First-principles data

Calculations on a full inhibitor layer of 1,2,4-triazole (bound by triazole + OH* → C2H2N3* + H2O) on amorphous SiO2 with 4.1 OH per nm² (1.45 nm² cell, 3.4 molecules per nm²) with optB88-vdW//r²SCAN+rVV10 (remark: r2SCAN+rVV10 missed its lab check on layers' densities and losses; one patch of a glass that a learned potential made; the full layer is unfavourable at 200 °C and 100 Pa; the slab has a lower form; this layer may not form) yield an average ΔE of reaction per molecule of 0.38 eV and a reaction energy for returning the most weakly bound molecule to the layer of 0.50 eV.
With r²SCAN+rVV10, we obtain for a full inhibitor layer of FC6H4NH2 (bound by FC6H4NH2 → C6H5NF* + ½ H2) on bare W(110) (1.48 nm² cell, 2.7 molecules per nm²) (remark: this method missed its lab check on layers' densities and losses) an average ΔE of reaction per molecule of -2.68 eV and a reaction energy for returning the most weakly bound molecule to the layer of -2.34 eV.
With rev-vdW-DF2//r²SCAN+rVV10, we obtain for a full inhibitor layer of butylamine (bound by BuNH2 → C4H10N* + ½ H2) on bare copper(111) (1.48 nm² periodic slab, molecular surface concentration 6.1 nm⁻²) (remark: r2SCAN+rVV10 missed its lab check on layers' densities and losses; the full layer is unfavourable at 200 °C and 100 Pa) an average ΔE of reaction per molecule of -0.13 eV and a reaction energy for returning the most weakly bound molecule to the layer of -0.32 eV.
With rev-vdW-DF2//r²SCAN+rVV10, we obtain for a full inhibitor layer of diethyl sulfide (bound by Et2S → C2H5S* + C2H5*) on TiN (100), bare (1.78 nm² periodic slab, molecular surface concentration 2.2 nm⁻²) (remark: r2SCAN+rVV10 missed its lab check on layers' densities and losses) an average ΔE of reaction per molecule of -1.12 eV and a reaction energy for returning the most weakly bound molecule to the layer of -1.03 eV.